Relaxed structures from a DFT study of a free-standing (100) film of 2 cation layers cut from non-polar orthorhombic (Pbcn) HfO2; indexed on a 4.9 × 5.7 × 5.2 Å cell, bare

They can include metastable forms, forms that only their symmetry keeps from distorting, and reference structures, such as a clean host or a free molecule. Many lattices were held, and may come from another functional. Learned potentials proposed many of the starting structures, and made any amorphous part.

A film (4 Hf and 8 O atoms), relaxed in r2SCAN+rVV10:
12
Lattice="5.2045 0 0 0 5.7082 0 0 0 18.4" pbc="T T F"
O 0.572 5.345 6.99
O 3.384 4.35 7.074
Hf 4.336 0.506 7.899
Hf 1.723 4.118 7.944
O 0.331 2.25 8.282
O 2.514 0.116 8.891
O 4.858 0.21 9.81
O 2.087 3.47 9.909
Hf 0.728 2.006 10.343
Hf 3.201 4.994 10.652
O 4.63 3.294 11.03
O 2.028 0.675 11.41
